DFT results

PBEsol on HSE06 geometries gives tantalum replacing aluminum in AlN (charge 0, spin 1, about C3v symmetry, nucleus: Al with 4 N at 1.89 to 1.97 Å, 4.62 Å from the atom with the most spin) (remark: the isotropic part lacks core polarization) a ²⁷Al isotropic hyperfine coupling constant of -1.11 MHz and a ²⁷Al anisotropic hyperfine constant b (A∥ = a + 2b) of -0.06 MHz.